| formula | space group | case | functional | remark | result |
|---|---|---|---|---|---|
| interstitial B at the coincidence interface of Si-terminated CoSi2(111) with Ru(0001) | - | most stable site, one solute atom per 0.86 nm², matched at 7:13 surface cells, rotated by 5.2°, Ru strained by 2% and 2% | DFT-r2SCAN | an idealized interface, with no sites tried inside the Ru | shortest B-Ru distance from the solute 2.01 Å; Bader charge of the B solute -0.12 e; Voronoi volume of the B solute 8.8 Å³ |
| gaseous Ni(C2Me2)(CO)2⁺ | - | doublet, cation of: (2-butyne)dicarbonylnickel | ωB97X-D3(BJ) | - | zero-point energy 2.743 eV |
| 4H-SiC | - | substitutional Mn impurity at the C site, substitutional 2a site bonded to 4 Si, mean bond length at the site 1.89 Å, atoms exchanged with the pure elemental phases | DFT-HSE06 | a hybrid suits this metal reservoir poorly; not checked against measurements | formation energy with Fermi level in mid gap 5.87 eV; most stable charge with Fermi level in mid gap 1 e; formation energy with Fermi level at valence band top (charge +2) 2.82 eV; formation energy with Fermi level at valence band top (charge +1) 4.30 eV; formation energy with Fermi level at valence band top (charge 0) 6.38 eV; formation energy with Fermi level at valence band top (charge -1) 9.11 eV |
| hydroxylated α-Al2O3(0001) with 15.3 bridging OH/nm² | - | reaction O-H* + Hf(OMe)4 → O-Hf(OMe)3* + MeOH (first ligand exchange), 1.37 nm² supercell | r2SCAN+rVV10 | - | zero-point correction to the activation barrier (from the adsorbed state) -0.09 eV; zero-point correction to the transition-state energy (relative to the separated reactants) -0.06 eV; zero-point correction to the adsorption energy before reaction 0.04 eV; zero-point correction to the reaction energy (from the separated reactants to the separated products) -0.03 eV |
| monoclinic HfO2 | P2_1/c, #14 | Sn on the Hf site adjacent to Si on the Hf site (Sn(Hf)–Si(Hf)), defect charge of 0 | DFT-r2SCAN | such values missed their lab check | initial-state O 1s binding-energy shift from the perfect crystal (one atom 2.9 Å from the defect's centre) 0.51 eV; initial-state O 1s binding-energy shift from the perfect crystal (one atom 3.0 Å from the defect's centre) 0.14 eV; initial-state O 1s binding-energy shift from the perfect crystal (one atom 3.3 Å from the defect's centre) -0.56 eV; initial-state O 1s binding-energy shift from the perfect crystal (one atom 3.6 Å from the defect's centre) 0.25 eV; initial-state O 1s binding-energy shift from the perfect crystal (one atom 3.7 Å from the defect's centre) -0.76 eV; initial-state O 1s binding-energy shift from the perfect crystal (one atom 4.2 Å from the defect's centre) -0.71 eV |
| free-standing ZrO2 slab (parent phase: tetragonal P42/nmc, orientation: (110), cation layers: 8) | - | H2O adsorbed on both surfaces at 2 per 26 Å² each, indexed to lattice parameters 3.6, 3.6 and 5.2 Å | HSE06 on r2SCAN+rVV10 geometries | not checked against measurements | energy relative to the bulk monoclinic (P21/c) phase and free H2O at 0 K 70.8 meV per cation; energy of the crystal that it was cut from relative to the bulk monoclinic (P21/c) phase 95.3 meV per cation |
| monoclinic Ga1 In1 O4 Zn1 | P2/m, #10 | In vacancy adjacent to Hf on the In site (V(In)–Hf(In)), Ga and Zn ordered in rows, charge -1, spin 1/2, on the In site with 6 O at a mean 2.19 Å and the In site with 6 O at a mean 2.19 Å, about C1 symmetry, nucleus: Zn with 5 O at 1.97 to 2.20 Å, 2.02 Å from the atom with the most spin | r2SCAN on HSE06 geometries | - | quadrupole coupling eQVzz/h of ⁶⁷Zn -11.0 MHz; net spin on the atom (in its Voronoi cell) 0.024 electrons |
| gaseous Al(MeCp)(CH3)2 | - | - | PBE0-D3(BJ) | - | shortest Al-C distance (centre to ligand) 1.975 Å; longest Al-C distance (centre to ligand) 2.346 Å; intrinsic atomic orbital charge on the central Al 1.16 e; Bader charge on the central Al 2.33 e |
| non-crystalline SiO2 with 4.1 surface OH groups per square nanometer | - | reaction APTES → C9H22NO3Si* + H* (by N-H scission, opening one of the surface's Si-O bonds; APTES = (3-aminopropyl)triethoxysilane), surface cell area 1.45 nm² | rev-vdW-DF2//r2SCAN+rVV10 | r2SCAN+rVV10 missed its lab check on barriers; a lower path may exist; one patch of a glass that a learned potential made; the slab has a lower form | activation barrier (from the adsorbed state) 1.26 eV; transition-state energy (relative to the separated reactants) -0.40 eV |
| Si:Ga (Fd-3m, [Ga] = 3.9×10²⁰ cm⁻³, 0.781% of Si sites) | - | neutral dopants in a periodic supercell, undoped r2SCAN lattice parameters, without SOC | DFT-r2SCAN | not checked against measurements | number of free holes per dopant 1 |
| elementary step SiH4(ads) + Cl(ads) → SiH3(ads) + HCl(ads) on the Si-terminated (111) surface of CoSi2 | - | - | optB88-vdW//rev-vdW-DF2 | the same calculation in rev-vdW-DF2 missed its lab check; an adsorbed state has a lower form, perhaps behind a barrier; only an estimate, as no saddle converged | activation barrier from the separately adsorbed reactants 0.52 eV |
| bare TiN(100) | - | reaction Mo(C6H6)2 → C12H11Mo* + H* (by C-H scission, with the H going to the surface's N), 1.16 nm² cell | RPBE//r2SCAN+rVV10 | r2SCAN+rVV10 missed its lab check on barriers; a structure isn't fully relaxed | transition-state energy (relative to the separated reactants) 1.80 eV |